{"compound": "trigonal FeSi35C36", "space_group": "No. 156", "method": "r2SCAN", "E_form [eV atom⁻¹]": -0.24}
{"compound": "orthorhombic Y2MoTe3O12", "space_group": "No. 62", "method": "HSE06+D3", "E_form [eV atom⁻¹]": -2.10}